Simulation summary

monolayer HfSe2 on a polar monolayer of α-In2Se3-type Al2Se3, 1×1 on 1×1 cells, the polar layer strained to fit, as the polar layer's dipole switches from away from HfSe2 to toward it
functional: rev-vdW-DF2
remark: not checked against measurements; rough, as the gap is nearly or fully closed; sensitive to the choice of valence shells
ΔE/A: 0.32 meV/Å²

ordered Mg0.25Zn0.75Se [P-43m], Rh on the Zn site (Rh_Zn), an ordered alloy, in the growth that favours it most, with chemical potentials relative to the elements of -0.02 eV for Rh and -0.85 eV for Zn
functional: r2SCAN with HSE06 band edges
remark: not checked against measurements
formation energy at the VBM for charge state +2: 0.87 eV
formation energy at the VBM for charge state +1: 1.05 eV
formation energy at the VBM for charge state 0: 1.64 eV
formation energy at the VBM for charge state -1: 3.79 eV
formation energy at the VBM for charge state -2: 6.99 eV
formation energy for EF in the middle of the band gap: 1.64 eV

amorphous multicomponent oxide with In, Ga and Zn cations in a mole ratio of 1:2:1, O atom (bonded to 2 In and 1 Ga at 1.84 to 2.18 Å), defect-free, quenched sample 8
functional: r²SCAN
remark: such values missed their lab check; a learned potential made the glass
¹⁷O NMR quadrupolar coupling parameter C_Q: 5.16 MHz
asymmetry ηQ of the quadrupole coupling tensor: 0.28

SiO2(101) (α-cristobalite, 4.9 single silanols/nm²), band of the umbrella of CH3 bonded to N (4 modes per cell) at the reacting site after the step O-SiMe3* + ZrCp(NMe2)3 → O-Zr(C5H5)(NMe2)2* + SiMe3(NMe2) (earlier: SiMe3(NMe2) binds at O-H and loses NMe2 as HNMe2), 1.6 nm² cell
functional: r2SCAN+rVV10
remark: such values missed their lab check in r2SCAN+rVV10; the product may have lower forms
intensity-weighted average harmonic wavenumber: 1440 1/cm
harmonic band position after H → D exchange: 1078 1/cm

reactant complex of the gas-phase ligand exchange Ni(acac)2 + AlH(CH3)2 → NiH(acac) + Al(acac)(CH3)2, triplet; acac: acetylacetonate
functional: ωB97X-D3(BJ)
Ni-O internuclear distance for the bond broken in going from reactants to products: 2.01 Å
nickel-oxygen bond order from Mayer analysis for the bond that the reaction breaks: 0.71
Al-H internuclear distance for the bond broken in going from reactants to products: 1.60 Å
aluminum-hydrogen bond order from Mayer analysis for the bond that the reaction breaks: 0.96
Ni-H bond distance (bond that forms during the reaction): 3.98 Å
Ni-H MBO (bond formed on reaction): 0.00

pristine Pt(111), ordered monolayer of the phosphonic acid C18H39O3P (R-PO(OH)2 → RPO3H* + ½ H2, R = octadecyl), 3.75 molecules per nm², 1 per cell
functional: rev-vdW-DF2
remark: this kind of calculation missed its lab check; such tilts were far too large
cant angle of the chains from the surface normal: 50 °

the aqueous oxidation of the Si-Si bond of Si(SiH3)(OH)2-SiH3 (a cluster model of silicon) by H2O2, 2 further explicit waters, etchant at 1 mol/L, multistep oxidation
functional: r2SCAN-D4/SMD//B3LYP-D4
remark: this method missed its lab check; the change with temperature is unreliable
log10 of the Eyring rate constant per bond (s⁻¹) at 80 °C and 1 M etchant: 1.8

Cd/1T-TiS2 monolayer with one upper-face S monovacancy (one Cd atom, no substrate), where it lands from above
functional: r2SCAN+rVV10
Bader charge of Cd: 0.26 e
Hirshfeld-partitioned spin magnetization on Cd: 0.00 Bohr magnetons
net spin magnetization: 1.96 Bohr magnetons
d_min(Cd–Ti): 3.02 Å

amorphous ternary oxide containing gallium and zinc in a mole ratio of 2 to 1, O atom (bonded to 2 Ga and 2 Zn; 3.46 Å from the defect) at an O vacancy (charge +2; the missing O was bonded to 2 Ga and 1 Zn; nearest metals Zn at 1.7 Å, Ga at 2.2 Å, Ga at 2.6 Å, Ga at 3.1 Å and Zn at 3.1 Å)
functional: r²SCAN
remark: not checked against measurements; a learned potential made the glass; includes a lasting rearrangement of the glass; without the cell's charged background, about 0.2 eV higher per unit of positive charge; with the core hole its sign may differ
initial-state ΔBE(O 1s) vs. the O mean in the defect-free film: -0.43 eV
ΔEB(O 1s, initial state) with respect to the same site in the defect-free cell: -0.55 eV

reaction HOCl + GeH(OH)2(GeH3) → HCl + GeH(OH)2(OGeH3) in aqueous solution, undissociated molecules at 1 mol/L in pure water, no explicit solvent
functional: r2SCAN-D4/SMD//B3LYP-D4
remark: checked against only a few measurements
ΔG at 25 °C: -285.8 kJ mol⁻¹

monoclinic HfO2, vacancy-C pair (V_O–C_O), on the O site with 4 Hf neighbours at a mean 2.20 Å and the O site with 3 Hf neighbours at a mean 2.08 Å, net spin 0 μB at charge +2 and 1 μB at charge +1, in a metastable form at charge +1
functional: HSE06
remark: it has rearranged away from the named sites; one charge is never the lowest (negative U); one vibration describes it poorly; the host also self-traps holes; such values missed their lab check
emission FWHM at 0 K for hole capture in charge state +1: 0.49 eV

metal-ferroelectric-metal stack of (111)-oriented Pca2_1 Hf0.5Zr0.5O2 and Ir(111) electrodes at zero bias, 6 cation planes thick, ordered alloy, fcc Ir strained to fit the film, abrupt single-domain model, polarization counted from cubic fluorite, with 1/2 O removed for each outermost cation at its top interface
functional: PBEsol with a finer k-mesh on r2SCAN+rVV10 geometries
remark: not checked against measurements
ΔE (Pup state minus P_down state): 0.02 J/m²

antipolar Pbca-Hf0.5Zr0.5O2 with 3.12% of the host cations replaced by gallium and 3.12% by phosphorus, stress-free, one quasi-random Hf15Zr15GaPO64 cell
functional: LDA
remark: not checked against measurements
energy difference from the polar Pca2_1 phase, E − E(Pca2_1): 0.3 meV per formula unit

*CH2CHNCH2 → *CH2CHNCH + *H on NiAl(100) (Al-terminated)
functional: rev-vdW-DF2
transition-state C–H bond length for the bond being broken: 1.62 Å
magnitude of the TS imaginary frequency with the slab atoms held fixed: 723 1/cm
total net Bader charge of the adsorbed species in the TS geometry: -2.81 e
zero-point energy contribution to the forward activation barrier: -0.21 eV

wurtzite AlN [P63mc], Hf-B pair (Hf_Al–B_Al), charge +1, C1 symmetry, local vibrational mode: the highest of 2, mainly a stretch of N-B, in a phonon gap
functional: r²SCAN
proportion of the vibrational mode's kinetic energy localised on the boron of the defect: 0.17
normalized kinetic energy distribution (KED) weight in the mode for a neighboring N atom 1.67 Å away from the defect's B: 0.15
normalized kinetic energy distribution (KED) weight in the mode for a neighboring N atom 1.64 Å away from the defect's B: 0.15
normalized kinetic energy distribution (KED) weight in the mode for a neighboring N atom 1.68 Å away from the defect's B: 0.04
normalized kinetic energy distribution (KED) weight in the mode for a neighboring N atom 1.70 Å away from the defect's B: 0.03

F at the Σ7 (0001) twist grain boundary in hcp Ru, substituting for Ru, 2.26 solute atoms per nm²
functional: LAK + Landauer transport
remark: the same calculation in r2SCAN missed its lab check on pure metals' clean boundaries; the solute changed the boundary's structure; may not be converged
increase in resistance-area product over the clean boundary: 0.059 fΩ m²
RA product: 0.692 fΩ m²
mean electron reflectivity: 54.0 %
Landauer conductance per unit area: 0.7797 ×10¹⁵ S/m²